Si2H6* dissociation to SiH3SiH2* + H* on Ni-terminated δ-Ni2Si(100) (cell axes ordered b < a < c) by r2SCAN+rVV10//rev-vdW-DF2 (remark: not checked against measurements; a bond is so stretched that an adsorbate may be little more than its pieces) => reaction energy (each species adsorbed separately) -0.14 eV
bare Rh(111), reaction MoO2Cl* → MoO2* + Cl* (further dissociation; following MoO2Cl2 → MoO2Cl* + Cl*; the grafted Mo is bonded to three Rh of the surface), 0.99 nm² cell by RPBE//r2SCAN+rVV10 (remark: not checked against measurements; its electronic state is in doubt; r2SCAN+rVV10's magnetism here may be an artefact) => reaction energy 0.66 eV, reaction energy (to the product, at the best site found) 0.34 eV
amorphous SiO2 with 4.1×10¹⁴ OH/cm², reaction [C6H4N3]* + Ru(EtCp)2 → EtCp* + [C6H4N3]Ru(EtCp) (Ru(EtCp)2 = bis(ethylcyclopentadienyl)ruthenium) at a full inhibitor layer of benzotriazole (bound by benzotriazole + OH* → C6H4N3* + H2O; 2.1 per nm²), less one molecule per cell,, surface cell area 1.45 nm² by optB88-vdW//r2SCAN+rVV10 (remark: not checked against measurements; one patch of a glass that a learned potential made; the reference layer relaxed to a lower form; the separated products may be too high; the slab has a lower form) => reaction energy (from the separated reactants to the separated products) 2.55 eV
bare TiN(100), reaction RuCp2 → C10H9Ru* + H* (by C-H scission, on the surface's metal atoms; RuCp2 = bis(cyclopentadienyl)ruthenium), 1.16 nm² cell by RPBE//r2SCAN+rVV10 (remark: not checked against measurements; a structure isn't fully relaxed) => reaction energy (from the separated reactants to the adsorbed products) 2.10 eV
the reaction RuCp2* → Ru(cyclo[CCHCHCHCH])(Cp)* + H* on Ru/Si-terminated CsCl-type RuSi(110) by rev-vdW-DF2 (remark: this method puts whole depositions too far uphill) => reaction energy (each species adsorbed separately) -0.98 eV
the reaction Ru(cyclo[CH2CHCHCHCHCH])* → Ru* + cyclo[CH2CHCHCHCHCH]* on Al-terminated RuAl(100) by r2SCAN+rVV10//rev-vdW-DF2 (remark: this method puts whole depositions too far uphill) => reaction energy (each species adsorbed separately) 1.20 eV
clean tungsten (110) surface, reaction PhSH → SPh* + H* (by S-H scission; PhSH = benzenethiol), surface cell area 1.13 nm² by r2SCAN+rVV10 (remark: not checked against measurements) => reaction energy (from the separated reactants to the adsorbed products) -5.93 eV
Ir(111) whose terrace holds 1.0 Br atoms per nm², etch step *IrBr2 + *Br → IrBr3(g) (the Ir is an adatom, and takes Br from the terrace), 1.02 nm² supercell by RPBE//r2SCAN+rVV10 (remark: not checked against measurements) => reaction energy (to the adsorbed product in its lowest form found) -0.04 eV
clean copper (111) surface, reaction Hf(NMe2)4 → Hf(NMe2)3* + NMe2* (Hf(NMe2)4 = tetrakis(dimethylamido)hafnium) at a full inhibitor layer of methanethiol (bound by MeSH → CH3S* + ½ H2; 6.1 per nm²), surface cell area 1.48 nm² by optB88-vdW//r2SCAN+rVV10 (remark: not checked against measurements; a product has no bond to the surface, and might desorb; a surface atom is drawn up, over an unknown barrier; other bonds change too) => reaction energy (from the separated reactants to the adsorbed products) 0.68 eV
Si-rich a-SiN:H with 13 at.% H (Si52N56H16 model), reaction Si-N + HF → Si-F + H-N of one molecule with one Si-N bond, local geometry of one bond selected for a low transition state: length 1.85 Å, Si–N–Si angles involving it 110° and 131°, 4 N nearest neighbours at the attacked Si, 3 Si at the leaving N by r2SCAN+rVV10 (remark: this method missed its lab check on reaction energies; the glass is a bond-switching model; the molecule splits at another bond first) => reaction energy (from the free gas and the empty glass, negative if favourable) -1.69 eV
unmodified α-MoO3(010) surface, ligand transfer O* + SOCl2 → O-SOCl* + Cl*, which hands Cl to a top Mo atom (originally bonded to 6 O), 1.29 nm² supercell by ωB97M-V//r2SCAN+rVV10 (remark: not checked against measurements; the ligand ends on another atom; the slab may be too thin) => reaction energy (from the separated reactants to the product, at the best site found) 0.69 eV
MoO2(CH3)F(ads) → MoO2F(ads) + CH3(ads) on Mo(110) by rev-vdW-DF2 (remark: this method puts whole depositions too far uphill) => reaction energy (each species adsorbed separately) -0.57 eV